First-principles data

The (112) surface plane of Ba₃ZrS₅ (space group I4/mcm) (outermost layer a half layer of Ba₄S₂, subsurface 2 S) was studied in r2SCAN+rVV10, where its shift of the outer S atoms toward the vacuum, relative to the slab midplane equals -0.09 Å.

Within r2SCAN with HSE06 band edges, substitutional N on the O site (N_{O}) in KPO₃ (space group P2₁/c) (4e site (0.16, 0.04, 0.14)) is found to have a FWHM at 300 K of the luminescence from electron capture by a centre of charge 0 of 0.81 eV.

Within r2SCAN with HSE06 band edges, a missing Se atom (V_{Se}) in chalcopyrite AgGaSe₂ (under the most favorable growth conditions for the defect) is found to have an energy of defect formation with the Fermi level at the gap centre of 1.90 eV.

The (010) surface plane of YNiGa₄ (space group Cmcm) (outermost layer Ga, subsurface Y) was studied in DFT (r2SCAN), where its work function equals 4.27 eV.

The (112̄1) surface plane of MgAuGa (space group P6̄2m) (outermost layer Au, subsurface Ga and, on the other side, outermost layer 2 Au, subsurface 2 Mg) was studied in DFT (r2SCAN), where its mean surface energy γ equals 0.85 J/m^2 and its directionally averaged mean tensile surface stress f equals 1.2 N/m.

Interstitial H in ZnO2 (space group Pa-3) was studied in r2SCAN with HSE06 band edges, where its FWHM at 300 K of the luminescence from electron capture by a centre of charge 0 equals 0.58 eV.

Substitutional Ga on the Sb site (Ga_{Sb}) in orthorhombic Sb₂Se₃ (space group Pnma) (Wyck. 4c, x/a = 0.36, y/b = 0.25, z/c = 0.96) was studied in r2SCAN+rVV10 with HSE06 band edges (remark: further charges may be stable), where its free-to-bound emission linewidth at 300 K (hole capture in charge state -2) equals 0.40 eV.

Within DFT (r2SCAN), the (100) surface plane of FeCr₂Se₄ (space group C2/m) (outermost layer a half layer of Fe, subsurface Se) is found to have a shift of the outer Fe atoms toward the vacuum, relative to the slab midplane of -0.55 Å.

Within r2SCAN with HSE06 band edges, a missing B atom (V_{B}) in Sr₂BN₂F (space group Pnma) is found to have a number of unpaired electrons per defect of charge +2 of 1, a number of unpaired electrons per defect of charge +1 of 2, a number of unpaired electrons per defect of charge 0 of 1, a number of unpaired electrons per defect of charge -1 of 0.00 and a number of unpaired electrons per defect of charge -3 of 0.00.

A missing Te atom (V_{Te}) in Mg₂TeS (space group P3m1) (under the most favorable growth conditions for the defect) was studied in r2SCAN+rVV10 with HSE06 band edges (remark: further charges may be stable), where its formation energy (charge +2, Fermi level at VBM) equals -0.79 eV, its formation energy (charge +1, Fermi level at VBM) equals -0.06 eV and its formation energy (charge 0, Fermi level at VBM) equals 0.93 eV.

Within r2SCAN+rVV10, half-Heusler YbPdBi is found to have a mean atomic volume of 24.6 Å³ per atom.

Within DFT (r2SCAN), the (310) surface plane of CoGa₄ (space group Im3̄m) (outermost layer a half layer of CoGa₂, subsurface 2 Ga) is found to have a sphere-integrated magnetisation of the outermost cobalt atoms of 0.14 μB.